Simulation summary

1. CuBiTiS4 in Imma, No. 74: DFT-r2SCAN density 5.103 g/cm3, mean NN distance 2.405 Å, unit-cell parameter a 7.291 Å, lattice parameter b 7.485 Å, cell parameter along the c axis 10.70 Å, ⟨d⟩ from the Ti site to its 6 NNs 2.485 Å
2. CaHfIr2Al in I-4m2, No. 119: PET-OMat-S (machine-learned potential) C44 29.59 GPa, Poisson's ratio (Voigt–Reuss–Hill average) 0.363, longitudinal sound velocity vl (polycrystalline) 4.027 km/s, polycrystalline shear wave velocity 1.866 km/s, elastic-constant Debye temperature TD 229.4 K
3. FrFeF6 in R-3, No. 148: DFT-PBEsol (remark: without LO-TO splitting) highest-frequency Γ mode without LO–TO splitting 663 cm⁻¹
4. SnPb4S2Te3 in Cm: DFT-PBEsol (remark: doubtful: the gap is so narrow that the bands may be inverted) effective mass of electrons 0.11 m₀
5. ZrMoCN in P-6, No. 174: DFT-HSE06 (remark: doubtful: it includes the strain energy of another functional's geometry) E_f -0.50 eV/atom
6. Cs2MgH4 in I4/mmm, No. 139: DFT-HSE06 calculated smallest valence-to-conduction band gap at the same k-point 4.207 eV
7. MgV2S4 in C2/m, No. 12: DFT-PBEsol cell volume per atom 16.0 Å3/atom
8. Hg4SSeTe2 in R3m, No. 160: Stillinger-Weber (force field) Hill shear modulus 16.23 GPa, polycrystalline Young's modulus (Hill) 43.81 GPa, C11 70.94 GPa, C12 37.92 GPa, C13 35.85 GPa, C33 77.35 GPa
9. CdSiF6 in R-3, No. 148, -2% biaxial strain in the (10-10) plane: SevenNet-0 (machine-learned potential) (remark: without LO-TO splitting) highest-frequency Γ mode without LO–TO splitting 683 cm⁻¹
10. TiCo4Au in F-43m, No. 216: EAM (force field) longitudinal sound velocity vl (polycrystalline) 4.998 km/s, polycrystalline shear wave velocity 2.474 km/s, elastic-constant Debye temperature TD 350.0 K
11. cinnabar CdTe in P3121, +2.4% biaxial strain in the (10-10) plane: DFT-PBEsol frequency of the lowest Γ-point optical mode (negative values denote imaginary frequencies) 14.40 cm⁻¹
12. YTlSe2 in P6_3/mmc, No. 194: DFT-r2SCAN (remark: without LO-TO splitting) highest-frequency Γ mode without LO–TO splitting 229 cm⁻¹